* Ta2LiTe4 (C2/m, No. 12): r2SCAN+rVV10 DOS(E_F) (with SOC) 0.32 per eV per atom
* GaPt2MgBa (I-4m2, No. 119): r2SCAN DOS(E_F) (with SOC) 0.46 per eV per atom